{"formula": "In5N3P2", "sg": "No. 160", "case": "(11-20)-oriented surface, d_slab = 7.5 Å", "xc": "HSE", "calculated energy band gap [eV]": 1.13}
{"formula": "YPdAuIn", "sg": "No. 216", "case": "(110)-oriented surface, d_slab = 9.6 Å", "xc": "rev-vdW-DF2", "calculated energy band gap [eV]": 0.00}
{"formula": "Zr2Nb2C3", "sg": "No. 166", "xc": "v2-sregTM", "calculated energy band gap [eV]": 0.00}
{"formula": "Hf5TaRu6", "sg": "No. 71", "case": "(001)-oriented surface, d_slab = 13.6 Å", "xc": "HSE", "calculated energy band gap [eV]": 0.00}
{"formula": "SrZn2", "sg": "No. 194", "xc": "HSE", "calculated energy band gap [eV]": 0.00}
{"formula": "Rb2BaCd2Se3S", "sg": "No. 8", "xc": "AM05", "calculated energy band gap [eV]": 1.45}
{"formula": "La2P2SeS", "sg": "No. 62", "xc": "PBE0", "calculated energy band gap [eV]": 1.47}
{"formula": "PdGeS", "sg": "No. 29", "xc": "HSE", "calculated energy band gap [eV]": 0.48}